Relaxed structures from a DFT study of Mo on Zn's site in MgZn7Se8 (F-43m)

They can include metastable forms and reference structures, such as a clean host or a free molecule. Learned potentials proposed many of the starting structures, and made any amorphous part.

A periodic cell (Mg8MoSe64Zn55, charge +1, atomic moments summing to 2.5 μB), relaxed in r2SCAN:
128
Lattice="-11.4043 0 11.4043 0 11.4043 11.4043 -11.4043 11.4043 0" pbc="T T T"
Zn -2.819 2.829 0.031
Mg -5.695 5.687 0.026
Zn -8.559 8.558 0.018
Mg -11.39 11.393 0.012
Zn -14.23 11.422 2.848
Zn -5.699 2.851 2.86
Zn -8.555 5.703 2.861
Zn -2.845 5.698 2.86
Zn -5.699 8.547 2.86
Zn -11.404 8.556 2.855
Zn -8.558 11.394 2.851
Se -4.274 4.274 4.279
Se -7.129 7.125 4.281
Se -9.979 9.973 4.284
Se -12.817 12.836 4.284
Mg -5.703 0.012 5.701
Zn -8.553 2.857 5.707
Zn -2.85 2.856 5.702
Mg -11.403 5.694 5.711
Zn -5.701 5.703 5.704
Zn -8.555 8.546 5.705
Zn -2.843 8.545 5.711
Zn -11.41 11.398 5.7
Mg -5.696 11.379 5.715
Zn -8.558 14.217 5.704
Mg -11.4 17.099 5.706
Se -7.129 4.279 7.129
Se -4.274 7.125 7.131
Se -12.855 9.967 7.129
Se -9.98 12.824 7.141
Se -9.951 7.156 7.162
Se -7.164 9.934 7.168
Se -15.65 12.868 7.158
Se -12.861 15.647 7.162
Zn -5.703 2.859 8.547
Zn -11.419 8.539 8.542
Zn -8.564 0.014 8.565
Zn -11.393 2.839 8.57
Zn -14.239 5.648 8.598
Zn -8.554 5.704 8.551
Zn -2.849 5.705 8.551
Zn -5.698 8.549 8.556
Zn -17.145 8.578 8.584
Zn -14.268 11.416 8.554
Zn -8.559 11.38 8.555
Zn -2.822 11.379 8.575
Zn -11.419 14.257 8.557
Zn -8.562 17.113 8.602
Zn -5.642 14.16 8.655
Se -7.165 7.161 9.945
Se -9.97 9.937 9.937
Se -12.871 12.862 9.95
Se -15.648 15.65 9.941
Se -9.977 4.276 9.978
Se -12.848 7.125 9.976
Se -15.685 9.972 9.977
Se -4.272 9.972 9.983
Se -18.53 12.833 9.975
Se -7.153 12.805 10.006
Se -9.981 15.669 9.989
Se -12.818 18.526 9.974
Zn -8.562 2.843 11.392
Zn -11.421 5.688 11.393
Mg -5.703 5.704 11.39
Zn -14.265 8.548 11.415
Zn -8.567 8.55 11.383
Zn -2.827 8.562 11.39
Zn -17.126 11.403 11.404
Mg -11.411 11.402 11.406
Zn -5.69 11.408 11.404
Zn -14.267 14.26 11.398
Zn -8.56 14.255 11.436
Zn -11.409 17.112 11.414
Se -12.814 4.269 12.849
Se -10.011 7.139 12.807
Se -18.529 9.972 12.84
Se -7.164 10.015 12.797
Se -15.685 12.83 12.835
Se -4.272 12.825 12.84
Se -12.853 15.683 12.843
Se -9.981 18.527 12.839
Se -15.648 18.577 12.843
Se -15.644 7.154 12.874
Se -12.876 9.948 12.863
Se -21.339 12.86 12.868
Se -9.973 12.871 12.874
Se -18.568 15.647 12.852
Se -7.165 15.642 12.878
Se -12.857 21.346 12.869
Zn -5.662 8.66 14.15
Zn -8.61 5.685 14.185
Zn -17.143 14.229 14.23
Zn -14.254 17.148 14.238
Zn -11.425 8.557 14.259
Zn -14.265 11.397 14.264
Zn -8.572 11.429 14.267
Zn -22.787 14.252 14.264
Zn -11.419 14.27 14.273
Se -18.594 18.658 15.54
Se -15.646 21.367 15.638
Se -12.855 7.153 15.656
Se -15.642 9.934 15.656
Se -10.006 9.997 15.677
Se -18.557 12.846 15.658
Se -12.85 12.834 15.687
Se -7.166 12.866 15.652
Se -21.321 15.649 15.662
Se -9.95 15.647 15.654
Se -15.699 15.686 15.721
Se -12.866 18.559 15.656
Zn -8.6 8.611 17.125
Zn -11.42 11.418 17.125
Mo -17.239 17.148 17.066
Zn -14.255 19.973 17.073
Zn -14.243 14.219 17.163
Se -12.814 9.96 18.542
Se -9.978 12.831 18.535
Se -15.7 18.482 18.537
Se -15.637 12.825 18.589
Se -18.476 15.604 18.621
Se -12.858 15.635 18.579
Se -21.323 18.548 18.564
Se -18.569 21.359 18.567
Zn -22.787 19.949 19.964
Se -12.848 12.85 21.364
Se -15.633 15.623 21.392
Se -18.558 18.557 21.375
Se -21.339 21.343 21.354

A periodic cell (Mg4MoSe32Zn27, charge +1, atomic moments summing to 2.5 μB), relaxed in r2SCAN with forces of up to 0.15 eV/Å left:
64
Lattice="0 11.4043 0 -11.4043 0 0 0 0 11.4043" pbc="T T T"
Zn -8.568 2.832 0.006
Mg -5.7 5.702 0.001
Zn -0.004 5.682 0.02
Zn -2.84 8.552 0.023
Zn -5.713 11.397 0.023
Se -4.28 1.444 1.417
Se -7.159 4.242 1.45
Se -1.452 4.275 1.42
Se -9.954 7.116 1.416
Se -7.124 9.952 1.422
Se -9.95 1.452 1.463
Se -4.245 7.157 1.459
Se -1.444 9.952 1.451
Zn -2.848 0.01 2.815
Zn -5.741 2.823 2.833
Zn -0.023 2.849 2.823
Zn -8.577 5.66 2.836
Zn -2.827 5.738 2.836
Zn -11.383 8.545 2.815
Zn -5.665 8.576 2.839
Zn -8.551 11.381 2.823
Se -7.169 1.438 4.228
Se -9.965 4.233 4.228
Se -1.43 7.17 4.224
Se -4.23 9.971 4.224
Se -1.434 1.434 4.261
Se -4.283 4.292 4.282
Se -7.108 7.118 4.286
Se -9.962 9.963 4.259
Zn -8.65 2.753 5.647
Zn -2.751 8.65 5.635
Mg -5.697 0.004 5.696
Zn -2.831 2.819 5.739
Mg -11.398 5.704 5.697
Zn -8.579 8.573 5.742
Zn -11.399 11.398 5.676
Mo -5.708 5.692 5.808
Se -10.007 1.39 7.144
Se -7.243 4.159 7.143
Se -4.171 7.23 7.096
Se -1.392 10.004 7.145
Se -4.246 1.449 7.175
Se -1.452 4.248 7.16
Se -9.948 7.153 7.172
Se -7.149 9.951 7.163
Zn -5.699 2.803 8.595
Zn -0.023 2.832 8.562
Zn -8.599 5.701 8.597
Zn -2.811 5.691 8.584
Zn -11.395 8.557 8.578
Zn -5.707 8.591 8.588
Zn -8.561 11.381 8.569
Zn -2.841 11.401 8.577
Se -4.26 4.26 9.922
Se -7.142 7.142 9.923
Se -7.14 1.408 9.996
Se -1.471 1.465 9.963
Se -9.995 4.255 9.992
Se -1.417 7.13 9.994
Se -9.932 9.931 9.965
Se -4.266 9.98 9.998
Mg -11.397 0.004 11.397
Zn -2.878 2.865 11.383
Zn -8.531 8.527 11.389

A periodic cell (Mg4MoSe32Zn27, charge +3, net moment 1 μB), relaxed in HSE06 with forces of up to 0.18 eV/Å left:
64
Lattice="0 11.4043 0 -11.4043 0 0 0 0 11.4043" pbc="T T T"
Zn -2.842 2.825 0.004
Zn -8.575 8.565 0.003
Zn -2.842 8.568 0
Se -4.278 1.424 1.423
Se -7.157 4.247 1.427
Se -1.432 4.263 1.422
Se -9.979 7.13 1.422
Se -4.248 7.155 1.435
Se -7.136 9.97 1.422
Se -1.453 9.952 1.444
Se -9.948 1.455 1.453
Zn -5.803 2.763 2.763
Zn -0.009 2.832 2.832
Zn -8.648 5.596 2.754
Zn -2.77 5.787 2.761
Zn -5.62 8.625 2.77
Zn -0.009 8.561 2.826
Zn -8.568 11.393 2.829
Zn -2.846 11.396 2.826
Se -7.16 1.43 4.243
Se -9.974 4.244 4.244
Se -1.443 7.155 4.238
Se -4.248 9.96 4.239
Se -1.432 1.422 4.256
Se -4.337 4.312 4.288
Se -7.076 7.075 4.287
Se -9.98 9.971 4.255
Zn -8.686 2.718 5.576
Zn -2.767 8.636 5.6
Mo -5.682 5.719 5.677
Mg -0.004 5.706 5.69
Mg -5.698 11.4 5.691
Zn -0.014 11.389 5.693
Zn -2.747 2.74 5.808
Zn -8.665 8.656 5.809
Se -9.987 1.418 7.138
Se -1.436 4.25 7.145
Se -7.029 4.36 7.08
Se -4.337 7.073 7.13
Se -7.155 9.967 7.145
Se -1.436 9.966 7.134
Se -4.247 1.428 7.15
Se -9.975 7.153 7.151
Zn -5.598 2.752 8.639
Zn -0.012 2.834 8.561
Zn -2.761 5.598 8.642
Zn -8.662 5.806 8.65
Zn -5.802 8.63 8.63
Zn -0.012 8.557 8.568
Zn -8.568 11.396 8.564
Zn -2.847 11.388 8.569
Se -1.463 1.451 9.94
Se -9.951 9.942 9.94
Se -7.138 1.427 9.965
Se -4.247 4.242 9.964
Se -9.981 4.261 9.968
Se -1.432 7.132 9.975
Se -7.162 7.154 9.963
Se -4.277 9.97 9.972
Mg -11.4 0.004 11.393
Zn -8.571 2.83 11.394
Mg -5.7 5.704 11.398
Zn -0.007 5.695 11.402
Zn -5.709 11.398 11.399

A periodic cell (Mg4MoSe32Zn27, charge +2, net moment 2 μB), relaxed in HSE06:
64
Lattice="0 11.4043 0 -11.4043 0 0 0 0 11.4043" pbc="T T T"
Zn -2.843 2.838 0.001
Zn -8.566 8.56 0.001
Zn -2.844 8.56 0
Se -4.271 1.426 1.424
Se -7.155 4.249 1.435
Se -1.427 4.27 1.422
Se -9.977 7.132 1.424
Se -4.247 7.157 1.443
Se -7.133 9.977 1.422
Se -1.453 9.951 1.448
Se -9.947 1.457 1.453
Zn -5.775 2.786 2.787
Zn -0.006 2.839 2.839
Zn -8.618 5.628 2.786
Zn -2.795 5.758 2.79
Zn -5.646 8.608 2.791
Zn -0.005 8.559 2.839
Zn -8.565 11.398 2.839
Zn -2.845 11.399 2.839
Se -7.16 1.439 4.244
Se -9.964 4.244 4.244
Se -1.447 7.157 4.242
Se -4.247 9.957 4.242
Se -1.429 1.427 4.266
Se -4.29 4.275 4.284
Se -7.128 7.114 4.284
Se -9.977 9.975 4.266
Zn -8.61 2.794 5.633
Zn -2.795 8.608 5.639
Mg -5.699 0.001 5.694
Zn 0.001 0.001 5.699
Mg -11.403 5.705 5.694
Mo -5.681 5.723 5.678
Zn -2.791 2.786 5.77
Zn -8.617 8.612 5.77
Se -9.973 1.431 7.128
Se -1.44 4.249 7.15
Se -7.091 4.313 7.085
Se -4.288 7.115 7.124
Se -7.155 9.964 7.15
Se -1.427 9.977 7.127
Se -4.248 1.44 7.156
Se -9.964 7.156 7.155
Zn -8.563 0 8.557
Zn -5.637 2.794 8.606
Zn 0.001 2.84 8.557
Zn -2.791 5.628 8.613
Zn -8.61 5.766 8.605
Zn -5.776 8.612 8.613
Zn -0.006 8.56 8.56
Zn -2.843 11.397 8.56
Se -1.457 1.456 9.942
Se -9.947 9.947 9.942
Se -7.134 1.431 9.968
Se -4.248 4.244 9.96
Se -9.972 4.27 9.967
Se -1.429 7.133 9.972
Se -7.16 7.155 9.96
Se -4.271 9.975 9.972
Mg -11.4 0.003 11.396
Zn -5.705 0.001 11.399
Zn -8.563 2.841 11.399
Mg -5.699 5.705 11.399
Zn 0.001 5.699 11.399

A periodic cell (Mg4MoSe32Zn27), relaxed in HSE06:
64
Lattice="0 11.4043 0 -11.4043 0 0 0 0 11.4043" pbc="T T T"
Zn -8.553 2.851 0.001
Se -4.278 1.423 1.419
Se -7.154 4.25 1.445
Se -1.424 4.271 1.421
Se -9.982 7.125 1.418
Se -4.245 7.159 1.45
Se -7.133 9.98 1.42
Se -1.452 9.952 1.447
Se -9.948 1.456 1.452
Zn -5.706 2.843 2.838
Zn -8.563 5.697 2.837
Zn -2.84 5.701 2.836
Zn -5.704 8.564 2.836
Zn -0.006 8.55 2.846
Zn -2.854 11.399 2.848
Zn -8.554 0.001 2.851
Zn 0 2.85 2.852
Se -7.159 1.454 4.242
Se -9.95 4.245 4.243
Se -1.452 7.157 4.242
Se -4.247 9.951 4.242
Se -1.424 1.424 4.272
Se -4.265 4.267 4.258
Se -7.138 7.137 4.258
Se -9.98 9.98 4.27
Mg -5.699 0.007 5.696
Zn -8.566 2.837 5.701
Zn -2.843 2.843 5.699
Mg -11.398 5.705 5.696
Mo -5.699 5.704 5.694
Zn -8.561 8.561 5.696
Zn -2.84 8.564 5.698
Zn -0.001 11.402 5.697
Se -9.981 1.422 7.127
Se -1.45 4.25 7.149
Se -7.14 4.263 7.135
Se -4.263 7.138 7.132
Se -7.154 9.953 7.148
Se -1.423 9.98 7.126
Se -4.246 1.455 7.156
Se -9.949 7.158 7.155
Zn -0.006 2.85 8.547
Zn 0.001 8.548 8.55
Zn -8.553 11.397 8.546
Zn -2.855 0 8.55
Zn -5.705 2.839 8.563
Zn -8.566 5.697 8.561
Zn -2.842 5.697 8.558
Zn -5.706 8.559 8.556
Se -1.457 1.456 9.944
Se -4.247 4.245 9.947
Se -7.16 7.156 9.946
Se -9.947 9.946 9.944
Se -7.134 1.423 9.976
Se -9.981 4.27 9.976
Se -1.422 7.126 9.976
Se -4.278 9.981 9.975
Mg -11.399 0.004 11.395
Zn -2.856 2.848 11.401
Mg -5.699 5.705 11.398
Zn -0.002 5.697 11.401
Zn -8.555 8.547 11.4
Zn -2.852 8.552 11.403
Zn -5.706 11.402 11.401

A periodic cell (Mg4MoSe32Zn27, net moment 4 μB), relaxed in HSE06:
64
Lattice="0 11.4043 0 -11.4043 0 0 0 0 11.4043" pbc="T T T"
Zn -2.855 2.841 0.003
Zn -0.005 5.695 0.001
Zn -5.701 11.402 0
Se -4.279 1.425 1.431
Se -7.159 4.242 1.436
Se -1.418 4.265 1.413
Se -10 7.143 1.395
Se -4.241 7.168 1.437
Se -7.135 9.993 1.41
Se -1.453 9.963 1.449
Se -9.953 1.454 1.455
Zn -8.55 0.007 2.848
Zn -5.709 2.859 2.844
Zn -8.613 5.674 2.79
Zn -2.813 5.731 2.808
Zn -5.703 8.567 2.82
Zn 0 8.564 2.84
Zn -0.008 2.841 2.85
Zn -2.858 11.396 2.853
Se -7.202 7.144 4.144
Se -7.158 1.468 4.246
Se -9.957 4.236 4.24
Se -4.234 4.31 4.227
Se -1.443 7.168 4.237
Se -4.249 9.936 4.245
Se -1.436 1.426 4.274
Se -9.976 9.986 4.266
Mg -5.699 0.003 5.695
Zn -8.584 2.832 5.709
Zn -2.85 2.86 5.703
Mg -11.399 5.705 5.695
Mo -5.724 5.736 5.719
Zn -8.56 8.545 5.678
Zn -2.824 8.567 5.699
Zn -0.005 11.402 5.696
Se -9.989 1.401 7.13
Se -7.145 9.926 7.14
Se -1.414 9.994 7.13
Se -4.251 1.469 7.153
Se -7.221 4.206 7.216
Se -1.441 4.242 7.154
Se -4.149 7.147 7.2
Se -9.944 7.159 7.153
Zn -2.853 0.008 8.545
Zn -0.001 2.834 8.55
Zn -11.4 8.556 8.546
Zn -8.546 11.383 8.54
Zn -5.713 2.832 8.58
Zn -8.598 5.697 8.593
Zn -2.795 5.675 8.608
Zn -5.684 8.546 8.556
Se -1.459 1.454 9.948
Se -7.158 7.159 9.94
Se -9.945 9.947 9.94
Se -7.135 1.401 9.984
Se -4.244 4.236 9.953
Se -10 4.255 9.995
Se -1.4 7.144 9.995
Se -4.271 9.987 9.972
Mg -11.398 0.002 11.393
Zn -8.555 2.834 11.4
Mg -5.699 5.705 11.395
Zn -8.552 8.556 11.395
Zn -2.844 8.565 11.399

A periodic cell (Mg4MoSe32Zn27, charge -1, net moment 5 μB), relaxed in HSE06:
64
Lattice="0 11.4043 0 -11.4043 0 0 0 0 11.4043" pbc="T T T"
Zn -8.544 2.86 0.007
Zn -2.854 8.549 0.003
Se -4.269 1.405 1.401
Se -1.403 4.265 1.402
Se -9.999 7.134 1.401
Se -7.139 10.001 1.402
Se -1.45 9.953 1.445
Se -9.944 1.46 1.454
Se -7.15 4.253 1.456
Se -4.242 7.161 1.461
Zn -5.681 2.844 2.841
Zn -8.559 5.723 2.841
Zn -2.829 5.687 2.835
Zn -5.716 8.576 2.834
Zn -0.002 8.553 2.847
Zn -2.85 11.402 2.847
Zn -8.553 0.003 2.854
Zn -11.4 2.851 2.855
Se -7.157 1.462 4.239
Se -9.941 4.247 4.239
Se -4.155 4.173 4.174
Se -7.232 7.25 4.172
Se -1.455 7.164 4.241
Se -4.239 9.949 4.241
Se -1.403 1.403 4.265
Se -10.001 10.001 4.265
Mo -5.765 5.641 5.638
Mg -5.697 0.007 5.696
Zn -8.561 2.843 5.717
Zn -2.825 2.832 5.692
Mg -11.397 5.707 5.696
Zn -8.572 8.579 5.692
Zn -2.853 8.551 5.721
Zn -0.007 11.397 5.708
Se -9.996 1.408 7.129
Se -1.416 9.988 7.134
Se -4.239 1.459 7.16
Se -7.229 4.174 7.239
Se -1.449 4.25 7.157
Se -9.944 7.165 7.16
Se -4.222 7.181 7.174
Se -7.154 9.955 7.157
Zn -2.853 5.722 8.544
Zn -5.681 8.551 8.544
Zn -8.552 0.001 8.55
Zn -5.716 2.834 8.571
Zn -11.403 2.852 8.55
Zn -8.57 5.687 8.571
Zn -0.005 8.547 8.554
Zn -2.856 11.398 8.554
Se -1.455 1.454 9.943
Se -4.239 4.246 9.942
Se -7.158 7.165 9.942
Se -9.949 9.949 9.943
Se -7.135 1.409 9.997
Se -9.995 4.268 9.997
Se -1.418 7.132 9.988
Se -4.272 9.985 9.988
Mg -11.397 0.007 11.398
Zn -2.853 2.849 11.4
Mg -5.696 5.708 11.396
Zn -0.006 5.698 11.399
Zn -8.554 8.551 11.4
Zn -5.705 11.398 11.399

A periodic cell (Mg4MoSe32Zn27, charge +4), relaxed in HSE06 with forces of up to 0.17 eV/Å left:
64
Lattice="0 11.4043 0 -11.4043 0 0 0 0 11.4043" pbc="T T T"
Zn -8.572 2.832 0.004
Zn -2.833 2.83 0.007
Mg -5.694 5.71 0
Zn -0.011 5.704 0.005
Zn -8.574 8.57 0.006
Zn -5.7 11.391 0.007
Se -4.266 1.426 1.421
Se -7.153 4.251 1.426
Se -1.431 4.266 1.425
Se -9.978 7.138 1.42
Se -4.239 7.165 1.427
Se -7.138 9.972 1.426
Se -1.449 9.955 1.446
Se -9.946 1.457 1.459
Zn -5.836 2.719 2.712
Zn -8.686 5.567 2.711
Zn -2.729 5.834 2.724
Zn -5.571 8.674 2.725
Zn -2.829 -0.001 2.824
Zn -0.012 2.831 2.828
Zn 0 8.575 2.824
Zn -8.573 11.392 2.828
Se -7.153 1.428 4.239
Se -9.976 4.25 4.239
Se -1.432 7.165 4.234
Se -4.239 9.972 4.234
Se -1.426 1.425 4.26
Se -4.346 4.341 4.342
Se -7.063 7.059 4.341
Se -9.978 9.978 4.26
Zn -8.741 2.663 5.521
Zn -2.731 8.673 5.567
Mo -5.672 5.733 5.67
Mg -0.006 5.71 5.69
Mg -5.695 11.397 5.69
Zn -0.011 11.392 5.695
Zn -2.715 2.717 5.833
Zn -8.686 8.688 5.832
Se -6.989 4.415 6.983
Se -9.989 1.415 7.143
Se -4.244 1.427 7.149
Se -1.431 4.251 7.148
Se -4.344 7.061 7.058
Se -9.975 7.16 7.149
Se -7.153 9.972 7.148
Se -1.431 9.973 7.133
Zn -0.008 2.832 8.567
Zn -0.012 8.57 8.569
Zn -8.572 11.395 8.567
Zn -2.833 11.391 8.568
Zn -5.526 2.663 8.736
Zn -2.718 5.569 8.679
Zn -8.738 5.876 8.732
Zn -5.835 8.686 8.68
Se -1.463 1.457 9.941
Se -9.947 9.94 9.94
Se -7.147 1.415 9.984
Se -4.244 4.25 9.971
Se -9.987 4.257 9.983
Se -1.427 7.139 9.973
Se -7.155 7.16 9.97
Se -4.265 9.977 9.973
Mg -11.397 0.006 11.393
Zn -2.829 8.575 11.401

A periodic cell (Mg4MoSe32Zn27, charge -2), relaxed in HSE06:
64
Lattice="0 11.4043 0 -11.4043 0 0 0 0 11.4043" pbc="T T T"
Zn -0.01 5.688 0.004
Zn -5.716 11.394 0.005
Se -4.277 1.423 1.412
Se -9.941 1.463 1.445
Se -7.149 4.254 1.446
Se -1.418 4.257 1.414
Se -9.98 7.127 1.412
Se -7.147 9.986 1.414
Se -1.448 9.956 1.444
Se -4.237 7.167 1.454
Zn -8.55 0.006 2.846
Zn -2.853 0.003 2.849
Zn -11.398 2.854 2.846
Zn -11.4 8.551 2.849
Zn -5.647 2.894 2.857
Zn -2.864 5.669 2.858
Zn -8.509 5.757 2.857
Zn -5.735 8.54 2.859
Se -7.139 1.467 4.221
Se -9.936 4.265 4.221
Se -1.459 7.165 4.233
Se -4.239 9.944 4.234
Se -1.417 1.425 4.272
Se -4.325 4.346 4.319
Se -7.058 7.079 4.319
Se -9.979 9.987 4.272
Zn -2.861 2.896 5.642
Zn -8.508 8.542 5.642
Mg -5.689 0.003 5.685
Zn -8.58 2.823 5.674
Mg -11.401 5.714 5.685
Zn -2.867 8.536 5.729
Zn -0.011 11.393 5.709
Mo -5.852 5.551 5.842
Se -9.99 1.413 7.122
Se -4.223 1.467 7.133
Se -1.45 4.255 7.145
Se -4.329 7.074 7.051
Se -9.937 7.18 7.133
Se -7.149 9.954 7.145
Se -1.42 9.983 7.14
Se -7.267 4.136 7.267
Zn -8.542 0.004 8.536
Zn -2.85 0.004 8.544
Zn -11.399 2.861 8.536
Zn -2.864 5.755 8.505
Zn -5.648 8.539 8.504
Zn -11.399 8.554 8.545
Zn -5.673 2.824 8.578
Zn -8.58 5.73 8.577
Se -1.449 1.461 9.936
Se -4.223 4.264 9.936
Se -7.139 7.18 9.935
Se -9.942 9.955 9.936
Se -7.128 1.415 9.984
Se -9.989 4.275 9.984
Se -1.417 7.127 9.974
Se -4.278 9.987 9.974
Mg -11.397 0.006 11.393
Zn -8.541 2.863 11.395
Zn -2.849 2.851 11.396
Mg -5.689 5.715 11.399
Zn -8.552 8.555 11.396
Zn -2.852 8.552 11.394

A periodic cell (Mg4MoSe32Zn27, charge -2, net moment 4 μB), relaxed in HSE06 with forces of up to 0.12 eV/Å left:
64
Lattice="0 11.4043 0 -11.4043 0 0 0 0 11.4043" pbc="T T T"
Zn -0.014 5.695 0.009
Zn -5.708 11.389 0.009
Se -4.276 1.41 1.404
Se -7.149 4.255 1.449
Se -1.419 4.271 1.415
Se -9.994 7.128 1.404
Se -7.133 9.985 1.415
Se -1.451 9.952 1.447
Se -9.94 1.464 1.452
Se -4.24 7.164 1.453
Zn -2.849 0.004 2.845
Zn -5.672 2.861 2.834
Zn -8.543 5.732 2.834
Zn -2.845 5.687 2.84
Zn -11.4 8.555 2.844
Zn -5.717 8.559 2.841
Zn -8.548 -0.001 2.852
Zn 0 2.855 2.852
Se -7.15 1.467 4.228
Se -4.196 4.216 4.191
Se -9.937 4.253 4.228
Se -7.188 7.208 4.192
Se -1.458 7.164 4.235
Se -4.24 9.946 4.236
Se -1.409 1.41 4.271
Se -9.994 9.995 4.27
Mg -5.695 0.009 5.691
Zn -8.579 2.825 5.697
Zn -2.837 2.861 5.667
Mg -11.394 5.708 5.691
Zn -8.543 8.567 5.667
Zn -2.847 8.556 5.713
Zn -0.014 11.389 5.703
Mo -5.81 5.594 5.796
Se -10.008 1.395 7.12
Se -4.232 1.467 7.146
Se -1.454 4.255 7.145
Se -9.937 7.172 7.146
Se -7.149 9.95 7.144
Se -1.42 9.983 7.127
Se -4.2 7.203 7.181
Se -7.3 4.104 7.297
Zn -8.54 0.005 8.535
Zn -11.399 2.864 8.535
Zn -2.839 5.732 8.538
Zn -0.001 8.548 8.543
Zn -5.672 8.565 8.538
Zn -2.856 11.403 8.543
Zn -5.7 2.824 8.577
Zn -8.58 5.703 8.576
Se -1.457 1.463 9.935
Se -4.232 4.253 9.933
Se -7.15 7.172 9.933
Se -9.94 9.947 9.935
Se -7.126 1.395 10.004
Se -10.008 4.278 10.004
Se -1.409 7.128 9.988
Se -4.275 9.994 9.988
Mg -11.398 0.006 11.394
Zn -8.539 2.864 11.394
Zn -2.856 2.854 11.401
Mg -5.695 5.708 11.39
Zn -8.549 8.548 11.401
Zn -2.849 8.555 11.394

A periodic cell (Mg4MoSe32Zn27, net moment 2 μB), relaxed in HSE06 with forces of up to 0.17 eV/Å left:
64
Lattice="0 11.4043 0 -11.4043 0 0 0 0 11.4043" pbc="T T T"
Zn -8.552 2.852 0.003
Zn -0.01 5.703 0.01
Zn -5.699 11.39 0.007
Se -4.278 1.433 1.415
Se -7.148 4.255 1.445
Se -1.426 4.278 1.422
Se -9.971 7.128 1.424
Se -4.237 7.166 1.429
Se -7.124 9.975 1.426
Se -1.449 9.958 1.442
Se -9.946 1.455 1.456
Zn -2.845 0.015 2.838
Zn -5.707 2.85 2.839
Zn -11.395 2.862 2.85
Zn -2.841 5.721 2.828
Zn -11.403 8.556 2.842
Zn -5.672 8.57 2.83
Zn -8.547 0.001 2.852
Zn -8.528 5.721 2.853
Se -7.155 1.465 4.246
Se -9.933 4.256 4.242
Se -4.267 4.304 4.239
Se -1.447 7.162 4.238
Se -4.238 9.972 4.235
Se -1.417 1.432 4.268
Se -7.066 7.133 4.263
Se -9.97 9.974 4.271
Mg -5.695 0.01 5.694
Zn -8.602 2.807 5.7
Zn -2.853 2.867 5.673
Mg -11.395 5.707 5.693
Zn -8.526 8.544 5.676
Zn -2.846 8.567 5.679
Zn -0.009 11.389 5.694
Mo -5.765 5.608 5.782
Se -10.009 1.4 7.134
Se -4.242 1.47 7.141
Se -1.456 4.257 7.14
Se -9.933 7.159 7.145
Se -4.273 7.152 7.096
Se -7.149 9.954 7.144
Se -1.429 9.976 7.118
Se -7.241 4.162 7.242
Zn -2.856 0.004 8.536
Zn -0.02 2.85 8.548
Zn -2.853 5.723 8.532
Zn -11.398 8.55 8.537
Zn -5.708 8.558 8.549
Zn -8.553 11.396 8.546
Zn -5.69 2.803 8.598
Zn -8.604 5.701 8.598
Se -1.467 1.455 9.945
Se -4.243 4.258 9.931
Se -7.156 7.154 9.938
Se -9.946 9.943 9.943
Se -7.133 1.4 10
Se -10.011 4.263 10.001
Se -1.417 7.129 9.967
Se -4.277 9.983 9.964
Mg -11.398 0.007 11.391
Zn -2.856 2.863 11.397
Mg -5.693 5.705 11.392
Zn -8.548 8.549 11.4
Zn -2.844 8.561 11.383

A periodic cell (Mg4MoSe32Zn27, net moment 4 μB), relaxed in HSE06 with forces of up to 0.16 eV/Å left:
64
Lattice="0 11.4043 0 -11.4043 0 0 0 0 11.4043" pbc="T T T"
Zn -0.006 5.704 0.008
Zn -8.556 8.548 0.002
Zn -5.704 11.391 0.007
Se -4.268 1.41 1.396
Se -7.155 4.246 1.435
Se -1.415 4.274 1.414
Se -9.975 7.126 1.431
Se -4.229 7.167 1.433
Se -7.132 9.979 1.42
Se -1.441 9.952 1.447
Se -9.945 1.456 1.461
Zn -2.838 0.01 2.834
Zn -5.717 2.81 2.802
Zn -11.396 2.86 2.849
Zn -8.54 5.696 2.841
Zn -2.836 5.708 2.821
Zn -5.661 8.588 2.811
Zn -0.002 8.55 2.849
Zn -8.555 11.398 2.852
Se -7.163 1.455 4.236
Se -9.931 4.248 4.245
Se -4.248 4.216 4.157
Se -7.1 7.175 4.222
Se -1.464 7.159 4.241
Se -4.229 9.966 4.233
Se -1.411 1.425 4.266
Se -9.974 9.968 4.274
Mg -5.695 0.009 5.692
Zn -8.589 2.803 5.704
Zn -2.851 2.85 5.672
Mg -11.398 5.709 5.691
Mo -5.751 5.652 5.742
Zn -8.538 8.556 5.702
Zn -2.839 8.577 5.692
Zn -0.006 11.39 5.695
Se -10.013 1.405 7.132
Se -4.241 1.468 7.149
Se -1.475 4.263 7.136
Se -1.416 9.985 7.125
Se -9.931 7.154 7.152
Se -4.249 7.239 7.183
Se -7.155 9.963 7.153
Se -7.243 4.146 7.254
Zn -2.852 0.002 8.541
Zn -0.025 2.858 8.54
Zn -2.851 5.726 8.55
Zn -11.397 8.55 8.538
Zn -8.564 11.4 8.547
Zn -5.698 2.793 8.607
Zn -8.589 5.696 8.598
Zn -5.717 8.596 8.588
Se -1.462 1.459 9.939
Se -4.241 4.25 9.933
Se -7.163 7.164 9.945
Se -9.946 9.939 9.943
Se -7.144 1.395 10.003
Se -10.013 4.266 9.994
Se -1.411 7.133 9.973
Se -4.268 10.002 9.988
Mg -11.396 0.008 11.391
Zn -8.564 2.851 11.402
Zn -2.851 2.857 11.397
Mg -5.695 5.708 11.39
Zn -2.838 8.565 11.388
